Computed values

Calculations on a free-standing 2D crystal of InGaS₂ (parallel bilayer, S-on-S stacking) with HSE06@PBE yield a computed min. direct gap of 2.472 eV. Calculations on InScGaAlO6 (space group R3) (1 + 1 superlattice) with LDA yield a mean atomic volume of 10 Å3/atom. Calculations on HfTiSi₂ (space group P2₁/m) with PBE yield an average DOS within approximately ±0.4 eV of the Fermi level of 0.363 states/eV per atom. With PBEsol, we obtain for AlInB₂Sb₄ (space group P-4m2) (superlattice period 1 + 1) an E_f of 0.4 eV per atom. Calculations on Ba₂SnPbAs₂I₂ (space group Pmm2) (superlattice period 1 + 1) with PBE yield a crystal density of 4.080 g/cm³, a mean NN distance of 3.040 Å, an a-axis lattice constant of 4.437 Å, a unit-cell parameter b of 5.461 Å, a c lattice constant of 16.87 Å and an average distance from Pb to its 2 nearest neighbors of 2.824 Å. With PBEsol, we obtain for AlInPBr (space group Pm) (2 + 2 superlattice) a crystal density of 4.255 g/cm³, a mean NN distance of 2.508 Å, an a-axis lattice constant of 4.623 Å, a unit-cell parameter b of 3.964 Å, a c lattice constant of 10.76 Å and an angle β between the conventional lattice vectors a and c of 90.46 deg. Calculations on a sheet of SbGaSe2Te (two layers, turned 180°, Se over Se) with PBEsol+D3 (remark: doubtful) yield a vacuum work function of 4.1 eV. Calculations on YAl2SiGe (space group P3m1) (3 + 3 superlattice) with PBE yield an average DOS within approximately ±0.4 eV of the Fermi level of 0.291 states/eV per atom.